Computed values

compound & space group & method & remark & result \\
\hline
half-Heusler ZrIrAs & - & r²SCAN & - & ΔE$_f$ -1.1 eV per atom \\
orthorhombic Lu-Rh-Pt compound LuRhPt & Imma, orthorhombic & PBEsol & - & volume 17 Å³ per atom \\
monoclinic copper bismuth manganese oxide CuBi$_2$MnO$_6$ & C2/m, monoclinic & HSE06 & not the ground state; doubtful & harmonic mean of the directional hole effective masses 1.166 m0 \\
rhombohedral CaLaAsTe & R3m, rhombohedral & PBEsol & - & CBM effective mass 0.33 m0 \\